DFT results

crystal	space group	theory	optical absorption per unit volume of a small spherical particle in water between 400 and 700 nm [μm²/μm³]	optical absorption per unit volume of a small spherical particle in water between 700 and 1350 nm [μm²/μm³]
U2OsC2	I4/mmm	r²SCAN	12	4.0
YMoN2	Pnma	r²SCAN	8.3	4.6
Ti2MoGe	P4/mmm	r²SCAN	9.9	3.3
Zr4Ni3Al16	P4/mmm	r²SCAN	14	5.4
Sc4Rh2PdIn	R-3m	r²SCAN	20	8.6
Zr6Ni16Al7	Fm-3m	r²SCAN	15	5.2
DyFe2Ge2	I4/mmm	r²SCAN	18	5.7
Sr3Mg3Ga8	Immm	r²SCAN	11	4.6
YCu9Ga2	I41/amd	r²SCAN	23	2.5
ScTi3Ga3	P6_3/m	r²SCAN	13	4.6
Ba4Cu3Ag	Pmm2	r²SCAN	34	7.5
Pd2Au	I4/mmm	r²SCAN	19	3.8
Sc6C2NS3	C2/m	r²SCAN	9.5	9.0
La4Cu5Sb8	P4mm	r²SCAN	13	5.9
Sr2RuGaN	P4/mmm	r²SCAN	38	5.8
YMgAuZn	F-43m	r²SCAN	21	5.7
Ca5Sb3	P6_3/mcm	r²SCAN+rVV10	8.2	2.1
Y2IrSn6	Cmmm	r²SCAN	15	6.5
La2RuIr3Si4	P-4m2	r²SCAN	15	7.3
NdNiGa4	Cmcm	r²SCAN	12	4.1
Mn3Rh4Si	I4/mmm	r²SCAN	15	4.8
TiNi6Ga	P4/mmm	r²SCAN	12	2.5
Mg2InGa9	P4/mmm	r²SCAN	2.9	0.75
Mg3Ag2Al	P4/mmm	r²SCAN	8.1	2.2
Ni2RhPdSi2	P4mm	r²SCAN	13	4.1
Cr5Ga	Cmmm	r²SCAN	9.0	3.2
La2Au4Ga3Bi	P-4m2	r²SCAN	19	5.6
Nb2MnFe	Fm-3m	r²SCAN	9.0	3.2
SrCa2Zn2Ga2	R-3m	r²SCAN	22	4.3
Ag4Ga2Al3	P3m1	r²SCAN	6.9	1.5
La2RuCu3	Cm	r²SCAN	14	4.1
MgNi5P	P4/mmm	r²SCAN	17	3.3